Relaxed structures from a DFT study of interstitial H near the interface of pseudomorphic Si on Si0.75Ge0.25(001)

They can include metastable forms and reference structures, such as a clean host or a free molecule. Learned potentials proposed many of the starting structures, and made any amorphous part.

A periodic cell (Ge30HSi210, charge -1), relaxed in r2SCAN:
241
Lattice="12.287 0 0 0 12.287 0 0 0 32.6992" pbc="T T T"
Si 7.987 0.602 0.689
Si 11.671 1.868 0.693
Si 3.065 3.059 0.711
Si 6.743 4.326 0.691
Ge 10.441 5.52 0.717
Si 1.847 6.742 0.708
Si 5.521 7.996 0.707
Ge 9.21 9.216 0.717
Ge 0.636 10.402 0.689
Si 4.309 11.669 0.714
Si 6.163 6.164 2.049
Ge 0.014 0.022 2.078
Si 3.693 1.224 2.071
Ge 7.377 2.464 2.075
Si 11.07 3.662 2.099
Si 2.429 4.893 2.054
Si 9.843 7.373 2.112
Si 1.242 8.556 2.099
Si 4.903 9.827 2.079
Si 8.552 11.078 2.08
Si 1.88 0.613 3.45
Si 5.519 1.812 3.444
Si 0.608 4.313 3.443
Ge 4.288 5.546 3.422
Si 7.986 6.772 3.422
Si 3.068 9.218 3.449
Si 6.733 10.448 3.445
Si 9.247 3.055 3.46
Si 11.689 7.966 3.46
Ge 10.403 11.674 3.48
Si 6.144 0.002 4.814
Ge 1.221 2.455 4.843
Ge 8.611 4.921 4.828
Si 0.005 6.133 4.832
Si 3.646 7.385 4.816
Si 7.363 8.595 4.766
Si 11.074 9.799 4.803
Si 2.488 11.074 4.799
Si 9.81 1.253 4.868
Ge 4.914 3.658 4.851
Si 7.96 0.646 6.189
Si 11.641 1.842 6.235
Si 3.058 3.076 6.249
Si 6.768 4.291 6.228
Si 10.477 5.516 6.217
Si 1.839 6.744 6.191
Ge 5.53 7.957 6.171
Ge 9.22 9.165 6.169
Ge 0.625 10.462 6.188
Si 4.3 11.722 6.167
Si 1.219 8.577 7.54
Si 12.285 0.028 7.598
Si 3.688 1.236 7.576
Si 7.37 2.462 7.577
Si 11.059 3.684 7.595
Si 2.451 4.921 7.58
Si 6.137 6.108 7.581
Si 9.812 7.316 7.575
Ge 4.926 9.875 7.556
Ge 8.616 11.078 7.571
Si 1.848 0.636 8.937
Si 5.526 1.871 8.928
Si 9.209 3.06 8.944
Si 0.618 4.306 8.949
Si 4.3 5.495 8.936
Si 7.977 6.711 8.922
Ge 11.661 7.989 8.949
Ge 3.033 9.229 8.947
Si 6.771 10.452 8.948
Si 10.47 11.684 8.97
Ge 6.171 0.027 10.315
Si 9.821 1.225 10.306
Si 1.262 2.476 10.298
Si 4.91 3.679 10.32
Si 8.564 4.89 10.294
Si 0.024 6.133 10.323
Ge 3.691 7.336 10.345
Ge 7.381 8.584 10.314
Si 11.053 9.853 10.348
Si 2.399 11.089 10.312
Si 8.022 0.635 11.715
Ge 11.695 1.815 11.675
Si 3.07 3.084 11.688
Si 6.747 4.297 11.682
Ge 10.415 5.56 11.665
Si 1.824 6.737 11.72
Si 5.547 7.949 11.722
Si 9.22 9.246 11.707
Si 0.611 10.44 11.697
Ge 4.258 11.688 11.692
Si 7.386 2.477 13.046
Si 1.248 8.605 13.044
Si 3.642 1.254 13.068
Ge 11.055 3.694 13.097
Si 2.466 4.911 13.069
Si 6.149 6.121 13.076
Si 9.787 7.407 13.06
Ge 4.922 9.804 13.102
Si 8.607 11.075 13.072
Si 0.008 12.249 13.083
Si 1.842 0.582 14.43
Ge 5.523 1.85 14.437
Si 9.174 3.101 14.446
Si 0.65 4.298 14.434
Si 4.299 5.532 14.435
Si 7.977 6.767 14.436
Ge 11.66 8.02 14.42
Si 10.447 11.665 14.428
Si 3.045 9.194 14.462
Si 6.791 10.457 14.459
Ge 9.805 1.234 15.811
Ge 1.238 2.443 15.821
Si 4.912 3.72 15.82
Si 8.587 4.935 15.805
Ge 0.015 6.13 15.83
Si 3.688 7.365 15.808
Si 7.379 8.607 15.802
Si 11.047 9.863 15.823
Si 2.452 11.046 15.805
Si 6.137 12.268 15.823
Si 7.949 0.604 17.193
Si 11.66 1.847 17.207
Si 3.102 3.086 17.193
Si 6.753 4.32 17.166
Si 10.417 5.516 17.183
Si 1.876 6.767 17.199
Si 5.532 7.999 17.154
Si 9.213 9.217 17.166
Si 0.61 10.456 17.17
Si 4.289 11.666 17.165
Si 12.283 0.001 18.539
Si 3.693 1.229 18.528
Si 7.357 2.47 18.521
Si 11.048 3.69 18.544
Si 2.464 4.918 18.545
Si 6.141 6.161 18.52
Si 9.825 7.372 18.521
Si 1.23 8.612 18.529
Si 4.91 9.83 18.524
Si 8.595 11.051 18.529
Si 1.845 0.619 19.879
Si 5.531 1.843 19.885
Si 9.199 3.072 19.879
Si 0.612 4.305 19.889
Si 4.308 5.546 19.884
Si 7.982 6.767 19.88
Si 11.667 7.986 19.87
Si 3.067 9.232 19.885
Si 6.756 10.443 19.877
Si 10.437 11.666 19.882
Si 9.82 1.231 21.225
Si 1.23 2.46 21.239
Si 4.919 3.698 21.226
Si 8.598 4.92 21.232
Si 0 6.152 21.235
Si 3.679 7.384 21.239
Si 7.362 8.603 21.238
Si 11.059 9.822 21.23
Si 2.454 11.073 21.242
Si 6.141 12.279 21.231
Si 7.984 0.611 22.58
Si 11.651 1.861 22.577
Si 3.079 3.102 22.58
Si 6.759 4.302 22.587
Si 10.442 5.537 22.585
Si 1.835 6.773 22.596
Si 5.522 7.995 22.594
Si 9.21 9.219 22.58
Si 0.607 10.46 22.588
Si 4.293 11.687 22.592
Si 12.215 0.006 23.909
Si 3.74 1.276 23.908
Si 7.389 2.459 23.936
Si 11.069 3.702 23.94
Si 2.449 4.926 23.941
Si 6.138 6.144 23.938
Si 9.825 7.379 23.936
Si 1.221 8.619 23.942
Si 4.898 9.839 23.941
Si 8.585 11.055 23.938
H 2.362 11.347 24.103
Si 1.929 0.355 25.086
Si 5.551 1.859 25.288
Si 9.229 3.072 25.285
Si 0.63 4.267 25.306
Si 4.301 5.517 25.289
Si 7.985 6.755 25.287
Si 11.671 7.983 25.287
Si 3.064 9.218 25.297
Si 6.746 10.436 25.284
Si 10.415 11.68 25.291
Si 1.268 2.343 26.544
Si 4.911 3.679 26.645
Si 8.6 4.909 26.637
Si 0.004 6.13 26.628
Si 3.687 7.362 26.626
Si 7.372 8.598 26.638
Si 11.061 9.834 26.635
Si 6.138 12.285 26.636
Si 9.834 1.235 26.651
Si 2.469 11.022 26.694
Si 7.981 0.615 27.988
Si 11.711 1.849 27.959
Si 3.041 3.053 27.956
Si 6.753 4.297 27.991
Si 10.448 5.518 27.985
Si 1.846 6.748 27.983
Si 5.527 7.977 27.982
Si 9.218 9.215 27.986
Si 0.611 10.438 28.01
Si 4.304 11.673 28.012
Si 0 0.009 29.334
Si 3.684 1.242 29.339
Si 7.365 2.454 29.345
Si 11.065 3.669 29.332
Si 2.461 4.898 29.322
Si 6.138 6.14 29.34
Si 9.827 7.362 29.331
Si 1.229 8.588 29.341
Si 4.926 9.819 29.338
Si 8.601 11.06 29.34
Si 1.845 0.612 30.689
Si 5.522 1.846 30.702
Si 9.214 3.065 30.687
Si 0.623 4.296 30.682
Si 4.291 5.525 30.691
Si 7.98 6.755 30.684
Si 11.671 7.97 30.681
Si 3.082 9.204 30.686
Si 6.76 10.439 30.692
Si 10.449 11.681 30.684
Si 9.831 1.227 32.05
Si 1.231 2.456 32.042
Si 8.576 4.906 32.027
Si 0.019 6.142 32.035
Si 7.349 8.59 32.037
Si 11.056 9.822 32.008
Si 2.496 11.059 32.026
Si 6.143 12.282 32.047
Si 4.902 3.688 32.055
Si 3.685 7.367 32.054

A periodic cell (Ge30HSi210, charge -1), relaxed in r2SCAN:
241
Lattice="12.287 0 0 0 12.287 0 0 0 32.6992" pbc="T T T"
Si 7.984 0.606 0.692
Si 11.67 1.874 0.693
Si 3.066 3.065 0.71
Si 6.741 4.332 0.693
Ge 10.439 5.526 0.715
Si 1.847 6.748 0.709
Si 5.52 8.001 0.707
Ge 9.207 9.22 0.715
Ge 0.635 10.407 0.689
Si 4.308 11.675 0.714
Si 6.163 6.169 2.05
Ge 0.013 0.027 2.078
Si 3.692 1.23 2.071
Ge 7.375 2.469 2.076
Si 11.069 3.668 2.098
Si 2.429 4.898 2.054
Si 9.842 7.378 2.112
Si 1.242 8.561 2.099
Si 4.903 9.831 2.079
Si 8.551 11.08 2.08
Si 1.88 0.617 3.449
Si 5.519 1.816 3.445
Si 0.608 4.316 3.443
Ge 4.288 5.549 3.422
Si 7.986 6.775 3.422
Si 3.068 9.222 3.449
Si 6.733 10.45 3.446
Si 9.246 3.058 3.46
Si 11.689 7.969 3.459
Ge 10.403 11.676 3.479
Si 6.144 0.004 4.814
Ge 1.221 2.458 4.842
Ge 8.611 4.924 4.828
Si 0.005 6.135 4.831
Si 3.646 7.388 4.816
Si 7.364 8.597 4.767
Si 11.075 9.801 4.803
Si 2.489 11.077 4.798
Si 9.81 1.256 4.867
Ge 4.914 3.661 4.851
Si 7.961 0.647 6.189
Si 11.642 1.843 6.235
Si 3.059 3.078 6.249
Si 6.769 4.292 6.228
Si 10.479 5.516 6.217
Si 1.84 6.745 6.191
Ge 5.531 7.957 6.171
Ge 9.221 9.166 6.169
Ge 0.626 10.463 6.188
Si 4.301 11.723 6.167
Si 1.221 8.578 7.54
Si -0.001 0.028 7.598
Si 3.69 1.236 7.576
Si 7.371 2.462 7.577
Si 11.06 3.685 7.595
Si 2.452 4.922 7.58
Si 6.138 6.108 7.582
Si 9.813 7.317 7.575
Ge 4.927 9.876 7.557
Ge 8.617 11.078 7.571
Si 1.85 0.635 8.937
Si 5.528 1.87 8.928
Si 9.211 3.059 8.944
Si 0.62 4.305 8.949
Si 4.302 5.494 8.936
Si 7.979 6.71 8.922
Ge 11.664 7.988 8.95
Ge 3.035 9.228 8.947
Si 6.773 10.45 8.949
Si 10.472 11.683 8.97
Ge 6.173 0.025 10.315
Si 9.823 1.223 10.306
Si 1.264 2.474 10.298
Si 4.912 3.678 10.32
Si 8.567 4.889 10.294
Si 0.026 6.131 10.323
Ge 3.694 7.335 10.345
Ge 7.383 8.582 10.315
Si 11.056 9.852 10.348
Si 2.401 11.087 10.312
Si 8.025 0.632 11.716
Ge 11.698 1.812 11.675
Si 3.074 3.081 11.687
Si 6.751 4.294 11.682
Ge 10.418 5.558 11.665
Si 1.827 6.734 11.721
Si 5.55 7.945 11.722
Si 9.224 9.243 11.706
Si 0.614 10.437 11.697
Ge 4.261 11.684 11.692
Si 7.39 2.474 13.046
Si 1.251 8.601 13.044
Si 3.645 1.25 13.067
Ge 11.059 3.691 13.097
Si 2.471 4.908 13.069
Si 6.152 6.118 13.077
Si 9.791 7.404 13.06
Ge 4.925 9.8 13.102
Si 8.609 11.07 13.072
Si 0.011 12.245 13.083
Si 1.846 0.576 14.429
Ge 5.527 1.845 14.435
Si 9.178 3.097 14.447
Si 0.655 4.293 14.432
Si 4.304 5.527 14.437
Si 7.981 6.763 14.435
Ge 11.664 8.016 14.421
Si 10.45 11.659 14.427
Si 3.049 9.188 14.463
Si 6.794 10.452 14.46
Ge 9.809 1.228 15.809
Ge 1.242 2.438 15.82
Si 4.918 3.713 15.822
Si 8.594 4.932 15.806
Ge 0.022 6.124 15.828
Si 3.693 7.36 15.809
Si 7.383 8.6 15.803
Si 11.05 9.858 15.824
Si 2.455 11.041 15.805
Si 6.14 12.263 15.822
Si 7.952 0.599 17.191
Si 11.665 1.837 17.203
Si 3.107 3.078 17.193
Si 6.762 4.314 17.167
Si 10.425 5.511 17.182
Si 1.881 6.759 17.2
Si 5.536 7.99 17.158
Si 9.216 9.212 17.168
Si 0.613 10.449 17.17
Si 4.293 11.659 17.165
Si 3.697 1.221 18.528
Si 7.368 2.465 18.522
Si 11.051 3.679 18.539
Si 2.469 4.91 18.545
Si 6.144 6.15 18.525
Si 9.836 7.368 18.521
Si 1.234 8.604 18.528
Si 4.915 9.823 18.523
Si 8.591 11.048 18.529
Si 0 12.281 18.539
Si 1.852 0.605 19.883
Si 5.538 1.843 19.88
Si 9.209 3.064 19.886
Si 0.614 4.291 19.88
Si 4.309 5.532 19.893
Si 7.993 6.759 19.873
Si 11.674 7.986 19.876
Si 3.074 9.218 19.881
Si 6.753 10.441 19.883
Si 10.435 11.663 19.877
Si 6.142 0.003 21.232
Si 9.832 1.221 21.235
Si 1.235 2.45 21.236
Si 4.917 3.681 21.237
Si 8.596 4.913 21.232
Si 12.285 6.135 21.223
Si 3.684 7.375 21.242
Si 7.375 8.594 21.227
Si 11.061 9.833 21.23
Si 2.466 11.052 21.242
Si 7.99 0.605 22.582
Si 11.677 1.835 22.588
Si 3.078 3.063 22.595
Si 6.759 4.292 22.59
Si 10.441 5.527 22.581
Si 1.834 6.733 22.581
Si 5.548 7.968 22.582
Si 9.216 9.213 22.578
Si 0.623 10.434 22.589
Si 4.306 11.661 22.592
Si 3.691 1.216 23.941
Si 7.377 2.446 23.936
Si 11.061 3.686 23.934
Si 2.463 4.907 23.941
Si 6.13 6.127 23.943
Si 9.812 7.366 23.935
Si 1.174 8.558 23.91
Si 4.985 9.825 23.91
Si 8.618 11.058 23.938
Si 0.016 12.281 23.94
H 2.551 10.777 24.104
Si 2.985 9.477 25.088
Si 1.849 0.616 25.297
Si 5.528 1.846 25.286
Si 9.217 3.069 25.286
Si 0.611 4.313 25.289
Si 4.282 5.563 25.306
Si 7.974 6.753 25.285
Si 11.649 7.971 25.289
Si 6.787 10.436 25.29
Si 10.456 11.68 25.285
Si 3.645 7.489 26.539
Si 9.832 1.23 26.642
Si 1.227 2.471 26.631
Si 4.908 3.698 26.625
Si 8.597 4.912 26.637
Si 0.001 6.149 26.648
Si 7.37 8.593 26.646
Si 11.062 9.831 26.637
Si 6.139 12.282 26.634
Si 2.446 11.1 26.694
Si 5.492 7.981 27.949
Si 7.979 0.615 27.985
Si 11.676 1.852 27.991
Si 3.071 3.085 27.984
Si 6.747 4.304 27.985
Si 10.442 5.524 27.989
Si 1.875 6.781 27.953
Si 9.217 9.215 27.988
Si 0.61 10.446 28.009
Si 4.303 11.681 28.013
Si 12.282 0.007 29.344
Si 3.689 1.247 29.345
Si 7.363 2.46 29.339
Si 2.457 4.938 29.322
Si 6.128 6.159 29.321
Si 9.825 7.368 29.337
Si 1.234 8.594 29.335
Si 4.922 9.818 29.328
Si 8.598 11.061 29.34
Si 11.056 3.687 29.35
Si 1.845 0.62 30.691
Si 5.525 1.854 30.705
Si 9.205 3.07 30.693
Si 0.626 4.309 30.684
Si 4.294 5.538 30.688
Si 7.97 6.761 30.677
Si 11.674 7.979 30.678
Si 3.082 9.212 30.683
Si 6.752 10.443 30.686
Si 10.441 11.685 30.69
Si 1.23 2.465 32.042
Si 8.571 4.917 32.027
Si 0.019 6.152 32.037
Si 7.345 8.595 32.032
Si 11.055 9.826 32.009
Si 2.496 11.064 32.026
Si 6.141 12.286 32.046
Si 9.826 1.232 32.054
Si 4.902 3.699 32.053
Si 3.684 7.375 32.054

A periodic cell (Ge30HSi210, charge +1), relaxed in HSE06:
241
Lattice="12.287 0 0 0 12.287 0 0 0 32.6992" pbc="T T T"
Si 7.983 0.603 0.692
Si 11.666 1.871 0.697
Si 3.061 3.059 0.716
Si 6.736 4.326 0.695
Ge 10.435 5.524 0.72
Si 1.842 6.745 0.713
Si 5.514 7.999 0.712
Ge 9.199 9.218 0.721
Ge 0.631 10.403 0.697
Si 4.304 11.672 0.722
Si 6.159 6.166 2.049
Ge 0.01 0.026 2.083
Si 3.69 1.227 2.075
Ge 7.375 2.466 2.078
Si 11.069 3.666 2.101
Si 2.425 4.895 2.054
Si 9.838 7.376 2.117
Si 1.24 8.556 2.104
Si 4.898 9.829 2.083
Si 8.545 11.081 2.084
Si 5.517 1.812 3.446
Si 0.606 4.316 3.444
Ge 4.285 5.548 3.423
Si 7.982 6.773 3.421
Si 6.728 10.449 3.447
Si 1.88 0.616 3.452
Si 9.247 3.057 3.462
Si 11.687 7.966 3.461
Si 3.066 9.221 3.451
Ge 10.398 11.676 3.483
Si 6.143 0.004 4.814
Ge 1.22 2.458 4.845
Ge 8.612 4.924 4.829
Si 0.005 6.134 4.831
Si 3.643 7.388 4.816
Si 7.362 8.596 4.763
Si 11.075 9.799 4.802
Si 2.49 11.077 4.798
Si 9.809 1.258 4.87
Ge 4.913 3.659 4.852
Si 7.959 0.649 6.187
Si 11.64 1.844 6.237
Si 6.77 4.292 6.229
Si 10.481 5.516 6.217
Si 1.839 6.744 6.189
Ge 5.53 7.957 6.169
Ge 9.22 9.164 6.166
Ge 0.626 10.465 6.187
Si 4.301 11.726 6.165
Si 3.058 3.078 6.251
Si 1.221 8.578 7.535
Si 0.001 0.031 7.598
Si 3.692 1.238 7.574
Si 7.372 2.464 7.575
Si 11.061 3.686 7.594
Si 2.453 4.923 7.578
Si 6.138 6.107 7.58
Si 9.814 7.315 7.573
Ge 4.928 9.879 7.553
Ge 8.62 11.08 7.567
Si 1.853 0.638 8.932
Si 5.529 1.874 8.924
Si 9.212 3.06 8.94
Si 0.622 4.307 8.944
Si 4.303 5.494 8.932
Si 7.979 6.71 8.917
Ge 11.664 7.99 8.946
Ge 3.035 9.23 8.944
Si 6.776 10.454 8.945
Si 10.475 11.685 8.968
Ge 6.178 0.031 10.31
Si 9.825 1.226 10.3
Si 1.27 2.478 10.29
Si 4.915 3.68 10.316
Si 8.568 4.89 10.286
Si 0.032 6.134 10.317
Ge 3.697 7.336 10.341
Ge 7.387 8.583 10.309
Si 11.059 9.856 10.344
Si 2.4 11.091 10.307
Si 8.031 0.638 11.711
Ge 11.704 1.813 11.665
Si 3.077 3.085 11.682
Si 6.754 4.299 11.674
Ge 10.42 5.562 11.655
Si 1.83 6.736 11.717
Si 5.554 7.946 11.718
Si 9.227 9.249 11.701
Si 0.616 10.44 11.693
Ge 4.263 11.689 11.684
Si 7.398 2.483 13.036
Si 1.256 8.606 13.036
Si 3.647 1.255 13.06
Ge 11.067 3.694 13.084
Si 2.476 4.911 13.062
Si 6.158 6.12 13.071
Si 9.792 7.41 13.05
Ge 4.931 9.805 13.095
Si 8.616 11.077 13.065
Si 0.015 12.247 13.077
Si 1.849 0.579 14.422
Ge 5.533 1.856 14.422
Si 9.188 3.103 14.435
Si 0.661 4.297 14.423
Si 4.309 5.53 14.428
Si 7.987 6.767 14.426
Ge 11.666 8.024 14.411
Si 10.455 11.665 14.422
Si 3.052 9.194 14.453
Si 6.802 10.459 14.45
Ge 9.814 1.236 15.803
Ge 1.246 2.441 15.812
Si 4.922 3.72 15.815
Si 8.608 4.936 15.791
Ge 0.023 6.13 15.816
Si 3.7 7.365 15.793
Si 7.394 8.607 15.789
Si 11.052 9.864 15.818
Si 2.459 11.044 15.794
Si 6.154 12.276 15.806
Si 6.781 4.305 17.143
Si 5.545 7.997 17.134
Si 4.301 11.684 17.137
Si 7.958 0.605 17.187
Si 11.67 1.846 17.2
Si 3.11 3.083 17.186
Si 10.431 5.517 17.177
Si 1.888 6.766 17.18
Si 9.22 9.219 17.162
Si 0.616 10.458 17.161
Si 0.003 -0.001 18.532
Si 3.7 1.227 18.521
Si 7.371 2.465 18.519
Si 11.051 3.688 18.536
Si 2.462 4.921 18.529
Si 6.186 6.155 18.48
Si 9.841 7.375 18.513
Si 1.235 8.604 18.509
Si 4.947 9.854 18.479
Si 8.604 11.056 18.523
Si 4.356 5.486 19.822
Si 3.083 9.289 19.815
Si 1.849 0.618 19.872
Si 5.534 1.844 19.877
Si 9.21 3.066 19.882
Si 0.618 4.292 19.88
Si 8.001 6.763 19.872
Si 11.678 8 19.871
Si 6.765 10.452 19.874
Si 10.444 11.674 19.876
Si 4 7.482 20.999
Si 6.152 0.004 21.23
Si 9.824 1.224 21.233
Si 1.219 2.449 21.232
Si 4.918 3.68 21.242
Si 8.575 4.907 21.224
Si 12.202 6.118 21.209
Si 7.417 8.618 21.218
Si 11.062 9.836 21.228
Si 2.47 11.074 21.241
H 2.759 7.062 21.901
Si 7.987 0.611 22.588
Si 11.664 1.838 22.584
Si 3.059 3.065 22.575
Si 6.752 4.291 22.591
Si 10.392 5.512 22.599
Si 5.611 8.017 22.613
Si 9.235 9.225 22.592
Si 0.612 10.454 22.574
Si 4.31 11.686 22.584
Si 1.527 6.656 22.82
Si 12.28 0 23.941
Si 3.682 1.233 23.941
Si 7.367 2.449 23.942
Si 11.042 3.673 23.942
Si 6.139 6.13 23.941
Si 9.812 7.371 23.943
Si 4.909 9.846 23.94
Si 8.597 11.059 23.944
Si 2.445 4.85 24.001
Si 1.181 8.653 24
Si 1.836 0.615 25.29
Si 5.524 1.842 25.291
Si 9.203 3.064 25.298
Si 0.577 4.276 25.328
Si 4.296 5.536 25.303
Si 7.974 6.755 25.3
Si 11.628 7.987 25.329
Si 3.076 9.213 25.301
Si 6.753 10.444 25.296
Si 10.437 11.673 25.296
Si 6.133 -0.001 26.645
Si 4.909 3.682 26.643
Si 8.59 4.908 26.647
Si 7.362 8.6 26.647
Si 2.451 11.062 26.643
Si 9.822 1.226 26.652
Si 1.216 2.439 26.665
Si 12.273 6.14 26.661
Si 3.676 7.372 26.652
Si 11.036 9.84 26.666
Si 7.974 0.611 27.997
Si 11.66 1.837 28.011
Si 3.067 3.072 27.997
Si 6.747 4.296 27.998
Si 10.427 5.522 28.004
Si 1.834 6.758 28.001
Si 5.523 7.983 27.995
Si 9.197 9.217 28.008
Si 0.61 10.443 27.995
Si 4.292 11.673 27.997
Si 3.68 1.231 29.35
Si 7.359 2.452 29.349
Si 2.453 4.915 29.346
Si 6.128 6.138 29.345
Si 9.814 7.368 29.347
Si 1.225 8.604 29.348
Si 4.909 9.826 29.34
Si 11.049 3.684 29.359
Si 8.587 11.062 29.355
Si 12.285 12.282 29.351
Si 1.84 0.614 30.7
Si 5.519 1.842 30.708
Si 9.2 3.065 30.7
Si 0.615 4.303 30.698
Si 4.289 5.53 30.705
Si 7.967 6.757 30.692
Si 11.663 7.98 30.684
Si 3.076 9.209 30.696
Si 6.742 10.445 30.698
Si 10.439 11.676 30.695
Si 1.226 2.459 32.05
Si 8.567 4.91 32.034
Si 0.015 6.154 32.04
Si 7.335 8.593 32.038
Si 11.049 9.823 32.017
Si 2.492 11.062 32.036
Si 9.828 1.227 32.055
Si 4.896 3.687 32.059
Si 3.678 7.371 32.062
Si 6.136 12.284 32.056
